DFT results

DFT-HSE06 gives a cubic ZnAuLaCa(110) slab (F4̄3m) (7.7 Å slab) (remark: doubtful: it includes the strain energy of another functional's geometry) a specific surface energy of 0.8 J/m^2.
DFT-PBEsol gives a tetragonal Ga₂NiRuCa(100) slab (I4̄m2) (8.3 Å slab) a calculated bandgap of 0.0 eV.
MS1 gives the (010) surface of CaPtSi (P21/c) (5.7 Å film) (remark: doubtful: it includes the strain energy of another functional's geometry) a specific surface energy of 1.1 J/m^2.
DFT-r2SCAN gives the (110) surface of Fe6CoPt2Ni (P4mm) (7.7 Å film) a calculated bandgap of 0.0 eV.
DFT-HSE06 gives a neutral S interstitial in Cs2Cd2SPo2 (C2/m) (28-atom cell) a calculated width of the largest electronic gap close to EF of 1.468 eV and a calculated gap between the highest occupied and lowest unoccupied levels of 1.468 eV.
HSE03 predicts that the (001) surface of Zr3Ti2N5 (I4/mmm) (11.1 Å film) has a calculated bandgap of 0.0 eV.
r2SCAN+rVV10 predicts that TaW2 (P21/m) has a cell volume per atom of 16 Å³/atom.
DFT-r2SCAN gives Ta2Pt2Se5Te3 (P3m1) a DOS within ~0.4 eV of EF of 0.393 states/eV per atom.
DFT-HSE06 predicts that a ScLiSi₂O₆ pyroxene(001) slab (C2/c) (10.1 Å slab) has a calculated smallest valence-to-conduction band gap at the same k-point of 4.745 eV.
DFT-HSE06 gives TaNb5Ru6 (Immm) a DOS within ~0.4 eV of EF of 0.517 states/eV per atom.
vdW-DF3-opt2 predicts that a neutral Ba interstitial in rhombohedral InZnIrBa (R3m) (relative to the pure elements, supercell of 32 atoms) (remark: doubtful: it includes the strain energy of another functional's geometry) has a defect formation enthalpy ΔHf of 1.1 eV.
rVV10 predicts that a neutral H interstitial in r-BN (R3m) (64-atom cell) has a total spin moment per cell of 0.997 μB and a maximum site-projected spin moment of 0.047 μB.
r2SCAN+SOC predicts that Al substituting for Mg (next to 2 Ag, 1 Au, 5 La and 4 Mg) in Mg4La2AuAg (Amm2) (1 in 16) (remark: doubtful: it includes the strain energy of another functional's geometry) has a substitution energy E_sub of -0.2 eV.
DFT-HSE06 predicts that a hexagonal ZnCoLa(101̄0) slab (P6̄2m) (12.1 Å slab) has a DOS within ~0.2 eV of EF of 0.406 states/eV per atom.
DFT-r2SCAN predicts that a rhombohedral Pb₂HgSr₄(101̄1) slab (R3̄m) (9.6 Å slab) has a mean nearest-neighbour distance of 3.318 angstrom, a film thickness t from the outermost nuclear positions of 8.084 angstrom and a shortest interatomic distance of 3.199 angstrom.
DFT-PBEsol predicts that neutral N at an interstitial site in cubic La₄Si₃ (I4̄3d) (28-atom host supercell) has a DOS within ~0.4 eV of EF of 0.678 states/eV per atom.
vdW-DF-cx gives a tetragonal Pt₂Co(100) slab (I4/mmm) (5.4 Å slab) a work function φ of 5.1 eV.
DFT-PBEsol predicts that a tetragonal PbSr₄Se₅(100) slab (I4/m) (19.6 Å slab) has a conduction band minimum below the vacuum level of 2.4 eV.
DFT-HSE06 gives orthorhombic ZnKRbGe (Amm2) a calculated bandgap of 0.6 eV.
PBEsol+DMFT predicts that a Mn atom occupying an Ir lattice site (next to 6 Gd and 3 In) in trigonal InIrGd (P31m) (site fraction 1/9) has a maximum PM-phase persistent d-shell moment of 3.445 μB and a largest instantaneous d-shell magnetic moment of 3.594 μB.
r2SCAN+SOC gives a monoclinic Au₇Pd₂Ca₃(100) slab (C2/m) (9.0 Å slab) (remark: doubtful: it includes the strain energy of another functional's geometry) a specific surface energy of 1.0 J/m^2.
DFT-HSE06 predicts that a neutral Sb-on-Te antisite (site 1 of 2) in La8SnSb3Te4 (R-3m) (32-atom cell, from the pure elements) (remark: doubtful: it includes the strain energy of another functional's geometry) has a defect formation enthalpy ΔHf of 0.7 eV.
DFT-r2SCAN gives a tetragonal Pd₃FeTi₄(110) slab (P4/mmm) (4.0 Å slab) (remark: doubtful) a total magnetic moment per atom of 0.3 Bohr magnetons per atom.
r2SCAN-L gives the (010) surface of CaAuInGa (Cmc21) (15.8 Å film) a work function φ of 3.1 eV.
DFT-r2SCAN predicts that a tetragonal CuYbAs₂(100) slab (P4/nmm) (9.7 Å slab) (remark: doubtful) has a DOS within ~0.2 eV of EF of 1.386 states/eV per atom.
r2SCAN+SOC predicts that a tetragonal Ag₃Pt(100) slab (I4/mmm) (6.1 Å slab) has a calculated bandgap of 0.0 eV.
LAK predicts that monoclinic Au₄KRbCs₆P₄ (Cm) has an electron band mass of 0.45 m0.
DFT-r2SCAN gives monoclinic NbTaScYO₈ (P2) a ρ_calc of 6.094 g/cm^3, a mean nearest-neighbour distance of 1.960 angstrom, a cell length a of 4.985 angstrom, a unit-cell edge length b of 5.658 angstrom, a unit-cell parameter c of 5.183 angstrom and a lattice parameter β (conventional cell) of 93.27 deg.
DFT-HSE06 gives a tetragonal Al₈Ru(100) slab (I4/mmm) (12.6 Å slab) (remark: doubtful: it includes the strain energy of another functional's geometry) a specific surface energy of 1.0 J/m^2.
DFT-PBEsol predicts that a cubic Rh₆Ti₂B(111) slab (Fm3̄m) (9.0 Å slab) has a DOS within ~0.2 eV of EF of 0.930 states/eV per atom.
DFT-r2SCAN predicts that an I atom occupying a Se lattice site (site 1 of 2) in hexagonal scandium monoselenide (P6₃/mmc) (site fraction 1/16) has a substitution energy E_sub of 2.9 eV.
r2SCAN+SOC predicts that a neutral Cu-on-Y antisite in monoclinic CuY₂Mg₂ (C2/c) (30-atom host supercell) has a DOS within ~0.4 eV of EF of 0.769 states/eV per atom.